{"formula": "Y2La2ON3", "sg": "Pm", "xc": "HSE06", "softest optical mode frequency at q = 0 (negative if unstable) [1/cm]": 104.4}
{"formula": "TiNb3B4", "sg": "Cm", "xc": "PBEsol", "softest optical mode frequency at q = 0 (negative if unstable) [1/cm]": 232.5}
{"formula": "Pd2AuIn", "sg": "P4/mmm", "xc": "HSE06", "softest optical mode frequency at q = 0 (negative if unstable) [1/cm]": 97.46}
{"formula": "Zr2AgAl", "sg": "P4/mmm", "case": "under uniaxial strain of +0.5% in the [110] direction", "xc": "r2SCAN", "softest optical mode frequency at q = 0 (negative if unstable) [1/cm]": 110.0}
{"formula": "MoPd3", "sg": "R-3m", "case": "+6.75% shear strain between [1-100] and [11-20]", "xc": "SevenNet-l3i5 (machine-learned potential)", "softest optical mode frequency at q = 0 (negative if unstable) [1/cm]": 52.20}
{"formula": "alpha-VIr", "case": "under uniaxial strain of -2.4% in the [010] direction", "xc": "PBEsol", "softest optical mode frequency at q = 0 (negative if unstable) [1/cm]": 122.9}
{"formula": "L21 MnFe2Ga", "sg": "Fm-3m", "xc": "PET-OMat-S (machine-learned potential)", "remark": "not the ground state", "softest optical mode frequency at q = 0 (negative if unstable) [1/cm]": 208.6}
{"formula": "MgPt5P", "sg": "P4/mmm", "xc": "PET-OMat-S (machine-learned potential)", "softest optical mode frequency at q = 0 (negative if unstable) [1/cm]": 59.31}
{"formula": "Mg2CdZnSe4", "sg": "R3m", "xc": "HSE06", "softest optical mode frequency at q = 0 (negative if unstable) [1/cm]": 32.33}
{"formula": "AlB2-type MgB2", "case": "under uniaxial strain of -1.5% in the [11-20] direction", "xc": "PET-OMAD-S (machine-learned potential)", "softest optical mode frequency at q = 0 (negative if unstable) [1/cm]": 325.6}
{"formula": "AgMn2TlTe4", "sg": "I-42m", "xc": "HISS", "softest optical mode frequency at q = 0 (negative if unstable) [1/cm]": 39.76}
{"formula": "Cu2SnS3", "sg": "Imm2", "xc": "r2SCAN", "softest optical mode frequency at q = 0 (negative if unstable) [1/cm]": 65.16}